Mn4SbSe8 in R-3m | DFT-r2SCAN | occupied Se 4p band centre relative to EF -3.20 eV
HfP4ScZr2 in P2/m | DFT-r2SCAN | occupied P 3p band centre relative to EF -4.03 eV
Cl4Hg5In4 in C2/m | r2SCAN+rVV10 | occupied Cl 3p band centre relative to EF -4.56 eV
Bi3LaZr in Pbcm | r2SCAN+rVV10 | occupied Bi 6s band centre relative to EF -10.75 eV | Bi 6p orbital occupancy per atom 3.4 | occupied Bi 6p band centre relative to EF -2.34 eV
Ag2Sn2Te3 in P21/c | r2SCAN+rVV10 | occupied Te 5s band centre relative to EF -11.84 eV | Te 5p orbital occupancy per atom 4.5 | occupied Te 5p band centre relative to EF -3.26 eV
La3Ni6P5 in Pmmn | DFT-r2SCAN | occupied P 3p band centre relative to EF -4.04 eV
CGe3Ho5 in P63/mcm | DFT-r2SCAN | occupied C 2p band centre relative to EF -1.75 eV
Hf4AlGeC2 in P-6m2 | DFT-r2SCAN | occupied Ge 4p band centre relative to EF -3.03 eV | C 2p orbital occupancy per atom 3.3 | occupied C 2p band centre relative to EF -3.64 eV
Ca3Ga2Sb4 in Pnnm | r2SCAN+rVV10 | occupied Sb 5p band centre relative to EF -2.45 eV
LaBC in P212121 | DFT-r2SCAN | occupied C 2p band centre relative to EF -4.25 eV
Nb2S4Se2V in P3m1 | r2SCAN+rVV10 | occupied S 3p band centre relative to EF -3.17 eV
C3La2Mo2 in P21/c | DFT-r2SCAN | occupied C 2p band centre relative to EF -3.67 eV
UGeTe in I4/mmm | DFT-r2SCAN | occupied Ge 4p band centre relative to EF -2.11 eV | Te 5s orbital occupancy per atom 1.6 | occupied Te 5s band centre relative to EF -11.19 eV | Te 5p orbital occupancy per atom 4.1 | occupied Te 5p band centre relative to EF -2.88 eV
anti-Th3P4-type As3Yb4 | r2SCAN+rVV10 | occupied As 4p band centre relative to EF -2.67 eV
Bi2In4Mg in Cmmm | r2SCAN+rVV10 | occupied Bi 6p band centre relative to EF -2.59 eV
CCoSiU in P4/nmm | DFT-r2SCAN | occupied Si 3p band centre relative to EF -4.11 eV | C 2p orbital occupancy per atom 3.1 | occupied C 2p band centre relative to EF -3.04 eV